Computed values

r2SCAN gives an O atom (bonded to 2 Ga and 1 Zn; 3.56 Å from the defect) at an O vacancy with one H 4.8 Å away (charge -1; as H on metal; the missing O was bonded to 1 In and 2 Zn; the metals nearest to the vacant site are In at 1.4 Å, Zn at 2.0 Å, Zn at 2.5 Å, Zn at 3.1 Å and Zn at 3.3 Å) in amorphous InGaZnO_x (In/Ga/Zn molar ratio 1/1/2) (remark: such values missed their lab check; a learned potential made the glass; metals trap two of the electrons, and in HSE06 such forms are almost never as stable as charge +1) a C_Q (e²qQ/h) of ¹⁷O of 4.96 MHz and an asymmetry parameter of the nuclear quadrupole interaction of 0.42.
r2SCAN molecular dynamics gives one impact of a neutral 50 eV Ar atom on initially bare Si(100), with buckled dimers (p(2×2)), after adding 13.5 F per nm² (incident along the normal, aimed at a point 0.1 Å from the highest Si atom, on a line that passes 1.30 Å from F 0.8 Å above the top and 1.50 Å from F 0.6 Å above the top, slab at 0 K, depths below the host's highest atom, negative above it) (remark: the slab is thin for this impact; one trajectory, not a mean) a depth of the projectile at t = 44.6 fs of -1.22 Å, a depth of the projectile at t = 66.6 fs of -1.71 Å, a depth of the projectile at t = 87.7 fs of -2.30 Å and a depth of the projectile at t = 108.7 fs of -2.91 Å.
transition-state theory on PBEsol with r2SCAN+rVV10's prefactor gives a single Ni adatom at a B step (with a triangular microfacet) of Al(111) (remark: the same calculation in r2SCAN+rVV10 missed its lab check on barriers; the adatom is metastable, as it's lower once it enters or rearranges the surface) a single-path rate of adatom descent at the step via the hopping mechanism at 25 °C of 160000 s⁻¹, a single-path rate of adatom descent at the step via the hopping mechanism at 100 °C of 4.8e+06 s⁻¹, a single-path rate of adatom descent at the step via the hopping mechanism at 250 °C of 2.3e+08 s⁻¹ and a single-path rate of adatom descent at the step via the hopping mechanism at 400 °C of 1.9e+09 s⁻¹.
r2SCAN gives an H atom (neighbours Ga at 1.63 Å (which has 4 O), In at 2.03 Å (4 O); nearest O at 2.55 and 2.55 Å) at an O vacancy holding one H (charge 0; as H on metal; the missing O was bonded to 1 In and 2 Ga; nearest metals Ga at 1.8 Å, In at 2.2 Å, Ga at 2.3 Å, Ga at 3.3 Å and Ga at 3.7 Å) in amorphous In-Ga-O with In:Ga = 1:2 (remark: a learned potential made the glass; this form is never the stable one in HSE06) a Ns↑ − Ns↓ in the atom's PAW sphere of 0.005 electrons.
PBEsol predicts that a single Al atom adsorbed on monolayer 1T-SnS₂ (adsorbed without reacting with the surface) (remark: the same calculation in r2SCAN+rVV10 missed its lab check; the intact adatom is only metastable) has an E_bind vs. free atom (> 0 if bound) of 2.91 eV.
rev-vdW-DF2 predicts that the band of the symmetric C-H stretch of CH3 bonded to Si (3 modes per cell) at the reacting site after the step SiMe3Cl → SiMe3* + Cl* on bare TiN(100) (1.2 nm² cell) (remark: such values missed their lab check in r2SCAN+rVV10; the product may have lower forms) has a harmonic freq. (intensity-weighted avg.) of 2892 cm⁻¹.
r2SCAN molecular dynamics gives one impact of a neutral 50 eV Ar atom on bare Mo(110) surface (at peak projectile force in an impact at 75° to the surface normal on a slab at 0 K, incoming line at perpendicular distances of 1.79 and 1.24 Å from two uppermost Mo atoms) (remark: one trajectory, not a mean) a force on the incident particle of 11.1 eV/Å, a nearest-neighbour projectile–Mo separation dNN of 2.01 Å, an instantaneous penetration depth of the projectile from the topmost host atom (negative above it) of -1.93 Å and a projectile kinetic energy of 46.84 eV.
PBEsol ΔSCF on r2SCAN+rVV10 geometries predicts that a C atom (in C5H5Zr; bonded to H, 2 C and Zr; one of 5 alike) of the adsorbed product of the step O-H* + (O)2Zr(C5H5)(NMe2)* → (O)3Zr(C5H5)* + HNMe2 (earlier: ZrCp(NMe2)3 binds at O-H and loses NMe2 as HNMe2, then the grafted group loses NMe2 as HNMe2 to another O-H) on hydroxylated (1̄11) face of monoclinic-phase ZrO₂ bearing 4.5 bridging OH groups per square nanometer (adsorbed at a surface density of 0.75 × 10¹⁴ per cm²) (remark: its lab check passed, but had no case like this; the product may have lower forms) has a binding energy Eb of the carbon 1s level with respect to the vacuum level of the surface without adsorbates (calibrated to one measured line) of 289.58 eV.
HSE06 on r2SCAN geometries gives an O atom (bonded to 1 In and 2 Ga; 2.77 Å from the defect) at interstitial H (charge -1; as H on metal; nearest metals Ga at 1.6 Å, In at 2.0 Å, Ga at 2.7 Å, In at 2.7 Å and Ga at 3.3 Å) in amorphous In-Ga-O with In:Ga = 1:1 (remark: such values missed their lab check; a learned potential made the glass; usually not the lowest form at this charge) a C_Q (e²qQ/h) of ¹⁷O of 5.51 MHz.
r2SCAN on HSE06 geometries gives the Cr_In defect in cubic diindium trioxide (charge +2, spin 1/2, on the In site with 6 O at a mean 2.19 Å, about C2 symmetry, nucleus: O with 1 Cr at 1.73 Å and 2 In at 2.38 to 2.49 Å, 1.73 Å from the atom with the most spin, mean of 2 alike) (remark: in a test radical the isotropic part was over 25% off the all-electron value) an a_iso(¹⁷O) of 8.51 MHz and an anisotropic part b of the ¹⁷O hyperfine interaction (A∥ = a_iso + 2b) of -7.03 MHz.
rev-vdW-DF2 predicts that the band of the C-O stretch of O bonded to C and Hf (mixed with the rock of CH3 bonded to C; the lower in wavenumber of 2 such; 2 modes per cell) at the reacting site after the step O-H* + Hf(OiPr)4 → O-Hf(OiPr)3* + iPrOH on α-cristobalite SiO₂(101) surface with 4.9 single silanol groups per nm² (A_cell = 1.6 nm²) (remark: such values missed their lab check in r2SCAN+rVV10; the product may have lower forms) has a harmonic freq. (intensity-weighted avg.) of 974 cm⁻¹.
r2SCAN predicts that Ga on Zn's site next to interstitial O in InGaZnO4 in P2/m (with its cations ordered, net spin 1 μB at charge 0 and 0 μB at charge -1) (remark: one charge is never the lowest (negative U); this method missed its lab check) has a (1-/0) charge transition level above the VBM of 0.90 eV and a (1-/0) charge transition level below the CBM of 0.90 eV.
r2SCAN with half a core hole gives an O atom (of a hydroxyl; neighbours Ga at 1.98 Å (which has 4 O), Zn at 2.26 Å (5 O), In at 2.28 Å (6 O); H at 1.016 Å; 1.02 Å from the defect) at interstitial H (charge +1; as a hydroxyl; nearest metals Ga at 2.3 Å, Zn at 2.5 Å, In at 2.7 Å, Ga at 2.7 Å and Zn at 2.8 Å) in amorphous InGaZnO_x (In/Ga/Zn molar ratio 2/1/1) (remark: such values missed their lab check; a learned potential made the glass) a shift in the O K-edge absorption threshold with respect to the same atom without the defect of 1.87 eV and an O K-edge XAS spectral centroid relative to that of the same atom in the absence of the defect of 1.47 eV.
RPBE predicts that the Σ51 (117)[1-10] symmetric tilt grain boundary in fcc Cu (cutoff 450 eV, 48-site bicrystal, shortest transverse dimension 2.5 Å, GBs spaced 12 Å, strained in tension along the normal at 0 K with transverse lattice vectors frozen) (remark: not checked against measurements; usually a few % past an instability) has a peak normal stress σ_max in an ab initio tensile test of 13.1 GPa.
HSE06 gives C on O's site in HfO2 in Pca21 (on the O site with 3 Hf neighbours at a mean 2.10 Å, net spin 1 μB at charge +1 and 0 μB at charge 0, in a metastable form at charge +1) (remark: such values missed their lab check) a reorganization energy in charge state +1, from the optimized geometry of charge state 0 of 1.17 eV, an electron–phonon coupling strength (Huang–Rhys factor) in charge state +1, from the geometry of charge state 0 of 35, a ħΩ (charge +1, +1/0 configuration coordinate) of 28 meV, a reorganization energy in charge state 0, from the optimized geometry of charge state +1 of 1.11 eV, an electron–phonon coupling strength (Huang–Rhys factor) in charge state 0, from the geometry of charge state +1 of 34 and a ħΩ (charge 0, +1/0 configuration coordinate) of 27 meV.
HSE06 on r2SCAN geometries gives a Ga atom (bonded to 4 O at 1.83 to 1.95 Å) in amorphous Ga-Zn oxide (Ga:Zn = 1:2) (defect-free, quenched sample 7) (remark: such values missed their lab check; a learned potential made the glass; the sign means little, as η is near 1) a ⁷¹Ga quadrupole coupling constant (C_Q) of -12.9 MHz.
optB88-vdW on rev-vdW-DF2 geometries predicts that an ordered monolayer of the amine C4H11N (R-NH2 → RNH2*, R = butyl) on bare TiC(100) (remark: not checked against measurements; a small difference, which magnifies errors) has a differential reaction energy per molecule from 3.57 to 4.29 molecules/nm² (negative = favorable) of -1.0 eV and a differential reaction energy per molecule from 4.29 to 5.36 molecules/nm² (negative = favorable) of -1.1 eV.
r2SCAN on r2SCAN+rVV10 geometries predicts that the reaction As-As + H2 → As-H + H-As of one molecule with one As-As bond in As₂Se₃ (amorphous) (lowest value found among bonds of this type) (remark: the same calculation in r2SCAN+rVV10 missed its lab check on reaction energies; a learned potential made the glass) has a reaction energy relative to the gas-phase molecule and the pristine glass (negative = exothermic) of 0.21 eV.
PBEsol gives SrTiO₃ (perovskite, 8 f.u. cell, 6 Pb in place of Sr) (single SQS cell, stress σ = 0, SG P4mm, pseudocubic setting with a ≤ b ≤ c) (remark: the same calculation in r2SCAN+rVV10 missed its lab check; the cell is polar, so this may be a frozen ferroelectric's response; omits the quantum motion that keeps real SrTiO3 non-polar) an a-axis soft-mode frequency of 69 cm⁻¹, a wavenumber of the soft transverse optical phonon polarised along b of 69 cm⁻¹, a soft-mode frequency (E ∥ c) of 140 cm⁻¹, a fractional soft-mode contribution to ε_ion along a of 0.33, a fraction of the b-axis ionic permittivity due to the soft mode of 0.33 and a fraction of the c-axis ionic permittivity due to the soft mode of 0.57.
DD-r2SCAN gives the Nᵢ defect in zinc-blende gallium monoarsenide in F4̄3m (lowest-energy configuration for each charge state) an algebraically smallest eigenvalue of Pij, the elastic dipole tensor, in the -1 charge state with EF at the valence-band edge (positive if the crystal expands) of -0.5 eV, a middle eigenvalue of the elastic dipole tensor, charge state -1, EF at the valence band maximum (positive for lattice expansion) of 4.2 eV and a largest principal value of the elastic dipole tensor in charge state -1 with the Fermi level at the VBM (positive for lattice expansion) of 11.4 eV.
r2SCAN molecular dynamics gives the recoil ejection of Se from the surface of single WSe₂ sheet (initial kinetic energy 7.022 eV on the highest Se atom (Se-W bonds to the surface: 3), velocity 50° from the outward normal at a random open azimuth, 1.51 nm² cell, 0 K, one trajectory) a magnetisation integrated within the Se's atomic spheres at t = 271.16 fs of 1.09 Bohr magnetons.
HSE06 ΔSCF gives an Al atom (bonded to 4 O at 1.70 to 1.89 Å; 2.9 Å from the defect's centre; 3.2 Å into the amorphous Al2O3 from the interface) at an O vacancy with added 2 H (charge +2; 0.4 Å into the amorphous Al2O3 from the interface) in a stack of amorphous Al₂O₃ on an amorphous SiO₂ substrate (remark: atoms' shifts narrowly missed their lab check; one small model of the interface; includes a wider rearrangement of the stack; the frozen core made Al's shifts 12% off in test molecules) a core-level shift (CLS) of Al 2p from its mean binding energy inside the pristine (defect-free) amorphous Al₂O₃ of 1.50 eV.
r2SCAN on r2SCAN+rVV10 geometries predicts that a surface Al atom (bonded to F and 3 N; 1.7 Å below the adsorbate-free surface's top heavy atom) beside intact adsorbed AlMe2Cl on AlN(0001) with 75% F coverage relative to the top-layer Al sites (adsorbed at a surface density of 1.00 × 10¹⁴ per cm²) (remark: the slab has an unscreened polarization field; at best metastable, as a reacted form is lower; a bond of the surface opens) has an atoms-in-molecules (AIM) charge on Al in the ground state of 2.43 e and a QTAIM charge of Al in the presence of the core hole, including the hole's charge of 2.77 e.
rev-vdW-DF2 predicts that Rh(EtCp)(chd) adsorbed on Rh(111) precovered with 7.6 O per nm² (1.57 nm² cell, chd: 1,3-cyclohexadiene) (remark: the layer rearranges into a lower form than its reference; includes a transfer of charge that depends on the cell, and is probably overstated; the layer has a lower arrangement that the search missed; the search may have missed a lower arrangement of the layer) has a sum of net atomic Bader charges over the adsorbate of 0.59 e, a change in surface work function after adsorption of -1.72 eV and a highest unscaled harmonic adsorbate frequency ω_max of 3154 cm⁻¹.